At the PBE level, N on the O site (2-fold site) in tetragonal TiPbO3 (P4mm) (1 in 18) shows an a of 3.829 Å, a unit-cell parameter c of 4.831 Å, an average nearest-neighbor distance at the 2-coordinate dopant site of 2.031 Å and a change in average atomic volume of 0.782 %.
At the PBE+D3(BJ) level, Ta on the Hf site in ZrHfSe2Te2 (P3m1) (1 in 4) shows an a of 3.759 Å, a unit-cell parameter c of 12.70 Å, an average nearest-neighbor distance at the 6-coordinate dopant site of 2.719 Å and a change in average atomic volume of -2.011 %.
According to PBEsol, Co substituting for Fe (site 2 of 3) in NiFe (C2) (8.33% Co) has an a of 4.293 Å, a unit cell dimension b of 7.488 Å, a unit-cell parameter c of 4.293 Å, an average nearest-neighbor distance at the 12-coordinate dopant site of 2.471 Å and a change in average atomic volume of -0.299 %.
At the PBEsol level, RuMg3C4 (Immm) shows an a of 3.409 Å, a unit cell dimension b of 4.453 Å, a unit-cell parameter c of 11.64 Å, a crystal density of 4.174 g/cm^3, a mean nearest-neighbor separation of 1.809 Å and a smallest interatomic separation of 1.348 Å.
At the PBEsol level, Ta2HfGe2Si4 (C222) shows an a of 4.871 Å, a unit cell dimension b of 8.412 Å, a unit-cell parameter c of 6.714 Å, a crystal density of 9.632 g/cm^3, a mean nearest-neighbor separation of 2.594 Å and a smallest interatomic separation of 2.536 Å.
According to PBEsol, C on the N site (next to 1 Al and 3 Ga) in ordered Ga0.5Al0.5N (P3m1) (under -2% of biaxial strain in the (0001) plane, 1 in 18) has an a of 3.083 Å, a unit-cell parameter c of 5.184 Å, an average nearest-neighbor distance at the 4-coordinate dopant site of 1.935 Å and a change in average atomic volume of 0.714 %.
According to PBEsol, a film with its surfaces parallel to the (10-10) planes of BN (about 9 Å thick) has an a of 2.542 Å, a unit cell dimension b of 4.205 Å, a mean nearest-neighbor separation of 1.497 Å and a vertical height h between the lowest and highest atoms of 7.214 Å.
At the PBEsol level, Sn on the Al site (4-fold site) in Al2MgO4 (R3m) (1 in 8) shows an a of 5.770 Å, a unit-cell parameter c of 14.46 Å, an average nearest-neighbor distance at the 4-coordinate dopant site of 2.090 Å and a change in average atomic volume of 5.051 %.
According to rVV10, ordered W0.75Mo0.25Se2 (P-6m2) has an a of 3.353 Å and a unit-cell parameter c of 26.34 Å.
According to PBE, a film with its surfaces parallel to the (110) planes of TiN (about 9 Å thick) has an a of 3.005 Å, a unit cell dimension b of 4.249 Å, a mean nearest-neighbor separation of 2.050 Å and a vertical height h between the lowest and highest atoms of 7.448 Å.
According to PBEsol, ordered Mg0.5Zn0.5Se (R3m) has an a of 4.084 Å and a unit-cell parameter c of 20.13 Å.
At the r²SCAN level, Se on the As site in chalcopyrite CdGeAs2 (I-42d) (1 in 16) shows an a of 5.993 Å, a unit-cell parameter c of 11.39 Å, an average nearest-neighbor distance at the 4-coordinate dopant site of 2.653 Å and a change in average atomic volume of 1.071 %.
At the r²SCAN level, SiGe (P1) shows an a of 3.925 Å, a unit cell dimension b of 5.541 Å and a unit-cell parameter c of 10.37 Å.
At the PBEsol level, Sc on the Hf site in InHf3N4 (Pm-3m) (1 in 24) shows an a of 4.558 Å, an average nearest-neighbor distance at the 6-coordinate dopant site of 2.285 Å and a change in average atomic volume of -0.082 %.
At the PBE+D3(BJ) level, ScLaTe3 (P3m1) shows an a of 4.564 Å, a unit-cell parameter c of 10.49 Å, a crystal density of 4.972 g/cm^3, a mean nearest-neighbor separation of 2.890 Å and a mean bond length at the Sc site for 4-fold coordination of 2.800 Å.
According to PBEsol, IrSbTe (Pca21) has an a of 6.414 Å, a unit cell dimension b of 6.421 Å, a unit-cell parameter c of 6.410 Å, a crystal density of 11.11 g/cm^3, a mean nearest-neighbor separation of 2.648 Å and a smallest interatomic separation of 2.634 Å. When IrSbTe (pyrite type, P213) is measured, the density is 11.2 g/cm³ (298 K, ordered, X-ray density).